First-principles data

We ran HSE06 on Y₂MoTe₃O₁₂ (Pnma) and found that its theoretical minimum direct band gap is 4.09 eV.

We ran r2SCAN on ZrAuGa (P6̄m2) and found that its D_calc is 10.70 g/cm3, its energy relative to competing phases is -37 meV/atom, its cohesive energy is 4.65 eV per atom and its N(EF) is 0.30 per eV per atom.

We ran r2SCAN with the coupling to phonons on Nb₄ZnSi (P4/mcc) and found that its Sommerfeld coefficient γ (r2SCAN, SOC-corrected where applicable) is 14.17 mJ/(mol K²).

When Mn₂FeGa (Imm2) is calculated with r2SCAN+DMFT at 600 K with a fixed double counting, paramagnetic, from the conductivity under 0.5 eV, the plasma energy ħω_p from σ1(ω) below 0.5 eV in dynamical mean-field theory is 3.86 eV.

When CaZnS2 (Pmn21) is calculated with r2SCAN+rVV10, harmonic, the square root of the one-axis MSD of zinc atoms at 298 K calculated with the r²SCAN functional is 0.113 Å.

We ran r2SCAN on monostrontium ruthenate (Pnma) and found that its difference in reflectivity between polarization directions at a wavelength of 633 nm is 1 points, its ⟨ε2^inter⟩ (λ = 800–2500 nm) is 2.7, its mean absorption cross section per unit volume of a small sphere in water at wavelengths from 700 to 1350 nm is 17.5 μm² per μm³ and its mean absorption cross section per unit volume of a small sphere in water at wavelengths from 400 to 700 nm is 11.5 μm² per μm³.

When distrontium silicate (Imma) is calculated with r2SCAN, the LTC in the direction of easiest heat flow at 300 K from the phonon Boltzmann equation at the r2SCAN level is 2.92 W/m·K and the κL(isotopically pure)/κL(natural) − 1 (r2SCAN, 300 K) is 0.41 %.

When Sc₃SiTe₂ (C2/m) is calculated with Meep, on r2SCAN+rVV10, the wire-grid extinction ratio (ER) at λ = 365 nm is 23.0 dB and the wire-grid transmittance T at λ = 365 nm is 67 %.

When the (0001) surface of Ge5Te6 (R-3m) is calculated with r2SCAN+D4, the vacuum work function is 4.9 eV.

When Ga2Te2Se (Cc) is calculated with r2SCAN+rVV10, the G-modulus is 20 GPa and the modulus of elasticity in tension is 49 GPa.

We ran HSE06 on alpha-MnS (Fm-3m) and found that its theoretical minimum direct band gap is 3.46 eV.

When zinc telluride (F4̄3m) is calculated with PBEsol, the magnetization M is 0.0 μ_B/atom.